First-principles data

Formula  System  Theory  Remark  Substitution energy (Sb taken from gaseous SbH3 minus 3/2 H2, Ti returned to solid Ti) [eV]  Segregation energy (from the like site 4.6 Å deep, negative if this site is favored) [eV]
Sb in place of one Ti atom 2.8 Å below the Si/Ti-terminated C54-TiSi2(131) surface  axes a < b < c, Sb relaxes off the site  r2SCAN+rVV10 on rescaled rev-vdW-DF2 geometries  the same calculation in rev-vdW-DF2 missed its lab check on pure metals; a host atom moved far off its site  3.47  -0.10